Relaxed structures from a DFT study of the aqueous cleavage of the Si-O bond of Si(OSiH3)F2-OSiH3 (a cluster model of SiO2) by acetic acid; 3 further explicit waters

They can include metastable forms and fragments. Learned potentials proposed many of the starting structures.

An intermediate (2 C, 2 F, 16 H, 7 O and 3 Si atoms, singlet), relaxed in B3LYP-D4 in a continuum of water:
30
pbc="F F F"
F -0.335 3.218 -1.451
Si 0.193 1.875 -0.602
F 1.738 2.368 -0.702
O -0.626 2.228 0.753
Si -1.058 1.769 2.273
O -0.416 0.8 -1.696
Si -1.003 0.987 -3.244
O 2.032 -1.509 0.813
C 1.725 -0.562 -0.005
C 2.354 -0.63 -1.357
O 0.91 0.329 0.345
O -1.639 -2.286 1.897
O -1.341 -1.752 -0.776
O 0.734 -1.659 2.959
H -1.754 2.921 2.892
H -1.976 0.61 2.213
H 0.133 1.423 3.085
H -2.297 1.705 -3.228
H -1.195 -0.381 -3.774
H -0.021 1.718 -4.076
H 1.496 -1.488 1.719
H 1.612 -1.07 -2.042
H 3.242 -1.272 -1.335
H 2.603 0.372 -1.727
H -1.541 -2.059 0.938
H -2.354 -1.715 2.216
H -0.714 -2.385 -1.157
H -0.984 -0.875 -1.019
H -0.192 -1.859 2.641
H 0.676 -0.82 3.443

The products' complex (2 C, 2 F, 16 H, 7 O and 3 Si atoms, singlet), relaxed in B3LYP-D4 in a continuum of water:
30
pbc="F F F"
F 1.535 1.146 0.675
Si -0.097 1.163 0.782
F 0.02 1.248 2.445
O -0.855 2.601 0.615
Si -1.448 3.522 -0.624
O 1.783 -1.966 1.191
Si 3.24 -1.396 1.751
O 0.969 -1.036 -1.196
C 0.348 -0.092 -1.694
C 0.111 0.025 -3.173
O -0.186 0.874 -0.991
O -2.485 -1.413 -0.792
O -0.462 -1.92 2.7
O -1.104 -0.224 1.003
H -0.374 3.879 -1.58
H -2.538 2.812 -1.333
H -1.986 4.756 -0.007
H 3.972 -2.553 2.319
H 4.019 -0.8 0.639
H 3.038 -0.391 2.822
H 1.439 -1.587 0.34
H -0.971 -0.071 -3.361
H 0.415 1.023 -3.522
H 0.651 -0.755 -3.721
H -3.42 -1.404 -0.532
H -2.465 -0.999 -1.67
H -0.996 -2.728 2.641
H 0.397 -2.123 2.248
H -0.925 -0.919 1.782
H -1.626 -0.673 0.241

An intermediate (2 C, 2 F, 16 H, 7 O and 3 Si atoms, singlet), relaxed in B3LYP-D4 in a continuum of water:
30
pbc="F F F"
F 1.509 1.728 2.493
Si 0.177 1.479 1.469
F -0.024 3.09 1.333
O -0.632 0.578 2.576
Si -0.302 -0.098 4.048
O 1.121 0.748 0.304
Si 2.786 0.69 0.16
O 0.152 -1.342 -1.129
C 0.087 -1.253 -2.454
C -0.227 -2.556 -3.12
O 0.27 -0.196 -3.048
O -0.777 2.144 -2.016
O -2.403 -1.04 0.186
O -1.302 1.328 0.38
H -1.474 -0.929 4.407
H 0.906 -0.952 3.97
H -0.107 0.953 5.074
H 3.381 -0.141 1.23
H 3.042 0.063 -1.156
H 3.352 2.056 0.187
H 0.417 -0.48 -0.705
H -0.293 -2.426 -4.206
H 0.555 -3.29 -2.872
H -1.179 -2.944 -2.725
H -1.539 2.343 -2.581
H -0.35 1.353 -2.42
H -1.75 0.424 0.341
H -1.654 -1.532 -0.2
H -2.567 -1.46 1.045
H -1.173 1.662 -0.571
